Calculated properties

| Compound | Symmetry | Method | Intrinsic resistivity at 300 K [μΩ·cm] |
|---|---|---|---|
| ReSc$_3$C$_4$ | Immm | r2SCAN meta-GGA | 33.7 |
| Ni$_2$TaTeSe | Pnma | r2SCAN meta-GGA | 73.2 |
| CaYMgSi2 | Pnma | r2SCAN meta-GGA | 45.9 |
| Na2TaWO6 | R-3 | r2SCAN meta-GGA | 12.9 |
| Zr6C5N | C2/m | r2SCAN meta-GGA | 16.2 |
| Ga$_4$Sm$_9$ | I4/m | r2SCAN meta-GGA | 223.1 |
| Al$_5$Zr$_2$Si | P$\bar{4}$m2 | DFT (PBEsol) | 15.2 |
| Li2NdAgBi | P4/nmm | r2SCAN meta-GGA | 40.8 |
| NiSmH$_4$ | Cmcm | r2SCAN meta-GGA | 39.5 |
| Au$_6$PdBa$_{12}$ | R$\bar{3}$ | r2SCAN meta-GGA | 184.9 |
| NiLaGe$_3$ | I4mm | r2SCAN meta-GGA | 14.8 |
| Au$_4$Cu$_9$Sr | I4/mcm | r2SCAN meta-GGA | 8.9 |
| Ta$_2$MgB$_6$ | R$\bar{3}$m | r2SCAN meta-GGA | 10.6 |
| ZrTi2B4C | R-3m | r2SCAN meta-GGA | 6.5 |
| Hf$_8$C$_3$N$_2$ | C2/m | r2SCAN meta-GGA | 40.6 |
| Sc3P2S | P63/mmc | DFT (PBEsol) | 16.4 |